r2SCAN run on BaRuV2O8 (C2/m, no. 12) finished: quadrupole coupling size (Ru) = 158 MHz, highest NQR line (Ru) = 47.0 MHz, field gradient Vzz (V) = 1.30 ×10²¹ V/m², field gradient's asymmetry (V) = 0.18, quadrupole coupling size (V) = 1.64 MHz, highest NQR line (V) = 0.350 MHz
r2SCAN run on KCoRhSe3 (P21/m) (remark: With all its spins parallel, the crystal lies 68 meV per spin above this order in r2SCAN, which is far more than in the model. So its spins don't follow the model, and none of these values can be relied on) finished: Curie Weiss temperature = -11 K
r2SCAN+rVV10 with HSE06 band edges run on hexagonal CaP (10-10)/orthorhombic CsPbBr3 (010) heterointerface (remark: this method missed its lab check) finished: conduction offset (film less substrate) = 0.05 eV
r2SCAN run on Sr2MnTiO5 (Ima2, no. 46) finished: mean field temperature = 204 K, magnon bandwidth = 19 meV, fastest magnon speed = 7.6 km/s
r2SCAN+rVV10 run on InIr4Te8 (F-43m, no. 216), 193Ir Mössbauer spectrum finished: quadrupole splitting (Ir) = -1.57 mm/s, field gradient Vzz (Ir) = -10.2 ×10²¹ V/m², field gradient's asymmetry (Ir) = 0.00
r2SCAN run on Ce3NiPt2In3 (P-62m, no. 189) finished: field gradient Vzz (In) = 1.96 ×10²¹ V/m², field gradient's asymmetry (In) = 0.03, quadrupole coupling size (In) = 36.6 MHz, highest NQR line (In) = 6.10 MHz
r2SCAN + SOC run on SrZnSi (P63/mmc), electrons (remark: The undoped crystal's own electrons and holes change the coefficient by 10 μV/K or more up to 10²¹ per cm³ at 300 K, up to 10²¹ at 600 K and up to 10²¹ at 900 K, and the second set's often at heavier doping and lower temperature too. Those values hang on the overlap, and on giving electrons and holes the same relaxation time. r2SCAN can close a real gap. HSE06 gives these bands no gap) finished: highest power factor over relaxation time (300 K) = 1.5 ×10¹⁰ W/(m K² s)
r2SCAN+rVV10 with HSE06 band edges run on P4/nmm SnO(001) on Fm-3m PbS(100) (remark: this method missed its lab check) finished: conduction offset (film less substrate) = -0.13 eV
r2SCAN run on Ba12Pd5In (Immm, no. 71) finished: field gradient Vzz (In) = -0.83 ×10²¹ V/m², field gradient's asymmetry (In) = 0.95, quadrupole coupling size (In) = 15.5 MHz, highest NQR line (In) = 2.38 MHz
r2SCAN run on Mg2Mn3ScS8 (C2/m, no. 12), neutral Sc vacancy, Sc-rich regime (remark: ends as Mg on Sc's site, 4.4 Å from a vacancy of Mg) finished: formation energy = 6.30 eV
r2SCAN run on BaAuIn (P-6m2, no. 187) finished: quadrupole coupling size (Au) = 482 MHz, highest NQR line (Au) = 241 MHz
r2SCAN with HSE06's shift run on amorphous Ga–Te (12 at.% Ga and 88 at.% Te) finished: theoretical Tauc gap = 0.636 eV